According to r2SCAN, YCoIn$_4$ in No. 51 has an average Bader charge of Y of 1.56 e, an average Bader charge of Co of -0.62 e and an average Bader charge of In of -0.24 e.
At the r2SCAN level, ScZrPtZn in No. 47 shows an average Bader charge of Sc of 1.57 e, an average Bader charge of Zr of 1.52 e, an average Bader charge of Pt of -2.15 e and an average Bader charge of Zn of -0.93 e.
According to r2SCAN+rVV10, C$_{11}$H$_{11}$ClNO$_5$Re in No. 7 has an average Bader charge of N of -1.35 e, an average Bader charge of H of 0.08 e, an average Bader charge of Re of 1.55 e, an average Bader charge of C of 0.50 e, an average Bader charge of O of -1.18 e and an average Bader charge of Cl of -0.68 e.
According to r2SCAN, GdYW$_2$Si$_2$C in No. 8 has an average Bader charge of Gd of 1.56 e, an average Bader charge of Y of 1.72 e, an average Bader charge of W of 0.26 e, an average Bader charge of Si of -1.02 e and an average Bader charge of C of -1.77 e.